Computed values

Compound	Symmetry	Case	Method	Remark	Result
diamond cubic Si	-	Ag_Si, charge state -1, S = 1, approximately C_3v symmetry	HSE06 hybrid DFT	the ground state is unsure	total spin population on the Ag atoms 0.32 electrons; total spin population on the Si atoms 1.68 electrons
ZnGaInO4	P2/m	Ag_Ga, row-ordered Ga/Zn, charge state +1, S = 1/2, approximate Cs symmetry	PBEsol on HSE06 geometries	-	total spin population on the Ag atoms 0.13 electrons; total spin population on the Ga atoms -0.01 electrons; total spin population on the In atoms 0.00 electrons; total spin population on the O atoms 0.79 electrons; total spin population on the Zn atoms 0.09 electrons